Calculated properties

rhombohedral manganese(II) selenide in R3̄m, antimony atom occupying a manganese lattice site, 1 in 14 | PBEsol | substitution energy 1.32 eV
Mo7W in Im-3m, Ta substituting for W, 1 in 4 | PET-MAD-S 1.6 (machine-learned potential) | substitution energy -0.50 eV
zinc-blende cadmium(II) selenide, (1 1 0) face, 12.9 Å film | GLLB-SC | calculated band gap 2.24 eV [experiment: bulk CdSe (zincblende, F-43m): band gap = 1.7 eV (300 K)]
trigonal trimagnesium diphosphide in P3̄m1, (112̄0) face, 8.3 Å film | PBEsol | electron affinity 3.48 eV